a 3-layer stack of BN in Ab Ca Ab stacking, sites lettered from the bottom, anions in capitals, doped by two symmetric gates, carriers at 300 K, atoms held fixed, steps are vacuum above minus below, each extrapolated to the plane midway between the outermost atoms by r2SCAN+rVV10 (remark: this method missed its lab check) => electrostatic potential step Δφ at a 2D hole density of 3×10¹³ cm⁻² 0.0 mV, electrostatic potential step Δφ at a 2D hole density of 1×10¹³ cm⁻² 0.0 mV, electrostatic potential step Δφ at a 2D hole density of 0.3×10¹³ cm⁻² 0.0 mV, ΔV (undoped) 0.0 mV
4L-MoSe₂ in the AbA-BcB-AbA-BcB configuration, site order bottom to top, uppercase = anion, symmetric double-gate doping, Tel = 300 K, fixed ions, ΔV = V_vac(top) − V_vac(bottom), each extrapolated to the midplane of the outermost atoms by LDA (remark: the same calculation in r2SCAN+rVV10 missed its lab check) => electrostatic potential step Δφ at a 2D hole density of 3×10¹³ cm⁻² -72.1 mV, electrostatic potential step Δφ at a 2D hole density of 1×10¹³ cm⁻² -77.7 mV, electrostatic potential step Δφ at a 2D hole density of 0.3×10¹³ cm⁻² -73.7 mV, ΔV (undoped) -70.2 mV, electrostatic potential step at ne = 0.3×10¹³ cm⁻² -70.8 mV, electrostatic potential step at ne = 1×10¹³ cm⁻² -69.3 mV